## gas-phase reaction SiHCl3 + HF → SiFCl3 + H2
CCSD(T)//PBE0-D3(BJ) results
reaction enthalpy at 298 K: -126.4 kJ/mol

## gas-phase reaction Zr(NMe2)3(OEt) → Zr(NMe2)3(OH) + C2H4
r²SCAN-D4//PBE0-D3(BJ) results
remark: not checked against measurements
reaction enthalpy at 298 K: 70.1 kJ/mol

## gas-phase reaction SiMe3(nBu) → SiHMe3 + C4H8, C4H8: 1-butene
ωB97M(2)//PBE0-D3(BJ) results
remark: not checked against measurements
reaction enthalpy at 298 K: 120.9 kJ/mol

## the gas-phase reaction NiCp2 → NiCp + Cp
RPBE//PBE0-D3(BJ) results
remark: not checked against measurements
reaction enthalpy at 298 K: 297.9 kJ/mol

## the gas-phase oxidative addition CoCp(CO) + CH4 → CoH(CH3)Cp(CO)
CCSD(T)//ωB97X-D3(BJ) results
remark: the same calculation in ωB97M-V missed its lab check on transition metals' reaction enthalpies; a large T1 diagnostic; a species has a lower, rearranged form; a species is a high-lying singlet, not what would really form
reaction enthalpy at 298 K: -8.0 kJ/mol

## the gas-phase protolysis MoF6 + HCOOH → Mo(HCOO)F5 + HF
ωB97M-V//ωB97X-D3(BJ) results
remark: this method missed its lab check on transition metals' reaction enthalpies
reaction enthalpy at 298 K: 42.0 kJ/mol
Gibbs energy of reaction at 100 °C and 1 bar: 41.6 kJ/mol
Gibbs energy of reaction at 200 °C and 1 bar: 41.8 kJ/mol
Gibbs energy of reaction at 300 °C and 1 bar: 41.9 kJ/mol
Gibbs energy of reaction at 400 °C and 1 bar: 41.9 kJ/mol

## WOCl<sub>4</sub> + Al(CH<sub>3</sub>)<sub>3</sub> → WO(CH<sub>3</sub>)Cl<sub>3</sub> + Al(CH<sub>3</sub>)<sub>2</sub>Cl (gas-phase ligand exchange)
PBE0-D3(BJ)//ωB97X-D3(BJ) results
remark: not checked against measurements
reaction enthalpy at 298 K: -68.8 kJ/mol

## gas-phase reaction cyclo[CH(CH2CH3)CH2CH2CH2CH2CH2] → cyclo[C(CH2CH3)CH2CH2CH2CH2CH] + H2
CCSD(T)//PBE0-D3(BJ) results
remark: not checked against measurements
reaction enthalpy at 298 K: 114.0 kJ/mol

## gas-phase reaction SiCl(CH3)3 + SiH(NH2)3 → SiH(CH3)3 + SiCl(NH2)3, second reactant: a molecular model of a hydride on nitride; surface modeled: silicon nitride
ωB97M-V//ωB97X-D3(BJ) results
remark: not checked against measurements
reaction enthalpy at 298 K: -1.6 kJ/mol
Gibbs energy of reaction at 100 °C and 1 bar: -1.7 kJ/mol
Gibbs energy of reaction at 200 °C and 1 bar: -1.8 kJ/mol
Gibbs energy of reaction at 300 °C and 1 bar: -1.8 kJ/mol
Gibbs energy of reaction at 400 °C and 1 bar: -1.8 kJ/mol

## gas-phase reaction cyclo[C(CH(CH3)2)CH2CH2C(CH3)CHCH] → cyclo[C(C(CH2)(CH3))CH2CH2C(CH3)CHCH] + H2
CCSD(T)//PBE0-D3(BJ) results
remark: not checked against measurements
reaction enthalpy at 298 K: 106.1 kJ/mol

## gas-phase reaction WCp2H2 + HF → WCp2HF + H2
PBE0-D3(BJ) results
reaction enthalpy at 298 K: -4.3 kJ/mol
reaction entropy at 298 K and 1 bar: -19 J/(mol K)

## gas-phase reaction ZrCp(NMe2)3 + NH3 → Zr(NH2)(NMe2)3 + CpH
r²SCAN-D4//PBE0-D3(BJ) results
remark: not checked against measurements
reaction enthalpy at 298 K: 89.7 kJ/mol

## gas-phase reaction Al(EtCp)Cl2 → Al(EtCp)Cl + Cl
r²SCAN+rVV10//PBE0-D3(BJ) results
remark: not checked against measurements
reaction enthalpy at 298 K: 466.5 kJ/mol

## gas-phase reaction GaH3 + H2S → GaH2(SH) + H2
PBE0-D3(BJ) results
remark: not checked against measurements
reaction enthalpy at 298 K: -85.8 kJ/mol
reaction entropy at 298 K and 1 bar: -16 J/(mol K)

## gas-phase reaction Hf(CH3)2Cp2 + cyclo[OSiH2OSiH2OSiH2] → Hf(OSiH2OSiH2OSiH2CH3)(CH3)Cp2, second reactant: a molecular model of a siloxane ring of three Si; surface modeled: silica
PBE0-D3(BJ)//ωB97X-D3(BJ) results
remark: not checked against measurements
reaction enthalpy at 298 K: -112.3 kJ/mol

## gas-phase reaction Si(CH3)3(OCH3) + HOSiH2OSiH2OH → Si(CH3)3(OSiH2OSiH2OH) + CH3OH, second reactant: a molecular model of a pair of neighbouring silanols; surface modeled: silica
PW6B95-D3(BJ)//ωB97X-D3(BJ) results
remark: not checked against measurements
reaction enthalpy at 298 K: -25.8 kJ/mol

## gas-phase reaction Ru(CH2CHCH2)2(cod) → Ru(cod) + CH2CHCH2CH2CHCH2, cod: 1,5-cyclooctadiene
optB88-vdW//PBE0-D3(BJ) results
remark: not checked against measurements
reaction enthalpy at 298 K: 280.4 kJ/mol

## gas-phase reaction Al(N(CH3)2)F2 → AlF2 + N(CH3)2
PBE0-D3(BJ) results
remark: not checked against measurements
reaction enthalpy at 298 K: 368.7 kJ/mol
reaction entropy at 298 K and 1 bar: 187 J/(mol K)

## gas-phase reaction TiCp(NMe2)3 + H2 → TiH(NMe2)3 + CpH
CCSD(T)//PBE0-D3(BJ) results
remark: not checked against measurements
reaction enthalpy at 298 K: 153.9 kJ/mol

## the gas-phase reaction GaH2(NEtMe) → GaH + HNEtMe
CCSD(T)//PBE0-D3(BJ) results
remark: not checked against measurements
reaction enthalpy at 298 K: 114.4 kJ/mol

## homogeneous gas-phase silylation step SiH(CH<sub>3</sub>)<sub>3</sub> + SiH<sub>4</sub> → CH<sub>3</sub>SiH(CH<sub>3</sub>)SiH<sub>3</sub> + CH<sub>4</sub>
CCSD(T)//ωB97X-D3(BJ) results
remark: not checked against measurements
reaction enthalpy at 298 K: 4.2 kJ/mol

## gas-phase reaction PbH4 → PbH2 + H2
PBE0-D3(BJ) results
remark: not checked against measurements
reaction enthalpy at 298 K: -10.6 kJ/mol
reaction entropy at 298 K and 1 bar: 130 J/(mol K)

## gas-phase reaction Li(hfac) + H2O → Li(OH) + Hhfac, hfac: hexafluoroacetylacetonato
CCSD(T)//PBE0-D3(BJ) results
remark: not checked against measurements
reaction enthalpy at 298 K: 179.5 kJ/mol

## gas-phase reaction Ta(NtBu)(NEt2)3 → Ta(NtBu)(NHEt)(NEt2)2 + C2H4
ωB97M(2)//PBE0-D3(BJ) results
remark: not checked against measurements
reaction enthalpy at 298 K: 81.4 kJ/mol

## gas-phase reaction SiEt4 + HF → SiEt3F + C2H6
CCSD(T)//PBE0-D3(BJ) results
reaction enthalpy at 298 K: -150.5 kJ/mol

## gas-phase reaction Co(iPr-amd)2 → Co(CH3CH(CH3)NC(CH3)NCHCH3)(iPr-amd) + CH3, iPr-amd: N,N'-diisopropylacetamidinate
ωB97M(2)//PBE0-D3(BJ) results
remark: not checked against measurements; a ground state's spin is unsure
reaction enthalpy at 298 K: 293.6 kJ/mol

## the gas-phase ligand exchange Cu(hfac)(vtms) + AlH3 → CuH(vtms) + AlH2(hfac), hfac: hexafluoroacetylacetonate, vtms: vinyltrimethylsilane, SiC5H12
PW6B95-D3(BJ)//ωB97X-D3(BJ) results
remark: not checked against measurements
reaction enthalpy at 298 K: -67.8 kJ/mol

## gas-phase reaction SiMe3(NEt2) + H2O → SiMe2(NEt2)(OH) + CH4
ωB97M-V//PBE0-D3(BJ) results
reaction enthalpy at 298 K: -112.2 kJ/mol
Gibbs energy of reaction at 298 K and 1 bar: -109 kJ/mol
Gibbs energy of reaction at 500 K and 1 bar: -106 kJ/mol
Gibbs energy of reaction at 700 K and 1 bar: -103 kJ/mol

## homogeneous gas-phase silylation step RhH(CO)<sub>4</sub> + SiH<sub>4</sub> → Rh(SiH<sub>3</sub>)(CO)<sub>4</sub> + H<sub>2</sub>
ωB97M-V//ωB97X-D3(BJ) results
remark: not checked against measurements
reaction enthalpy at 298 K: -26.8 kJ/mol
Gibbs energy of reaction at 100 °C and 1 bar: -17.4 kJ/mol
Gibbs energy of reaction at 200 °C and 1 bar: -14.8 kJ/mol
Gibbs energy of reaction at 300 °C and 1 bar: -12.5 kJ/mol
Gibbs energy of reaction at 400 °C and 1 bar: -10.4 kJ/mol

## gas-phase reaction Cu(acac)2 → Cu(acac) + acac, acac: acetylacetonate
ωB97M-V//PBE0-D3(BJ) results
remark: not checked against measurements
reaction enthalpy at 298 K: 292.8 kJ/mol

## gas-phase reaction CH3NHCN → CH3NCN + H
optB88-vdW//PBE0-D3(BJ) results
remark: not checked against measurements
reaction enthalpy at 298 K: 357.0 kJ/mol

## gas-phase reaction InMe2Cl + H2O → InMeCl(OH) + CH4
r²SCAN-D4//PBE0-D3(BJ) results
remark: not checked against measurements
reaction enthalpy at 298 K: -57.8 kJ/mol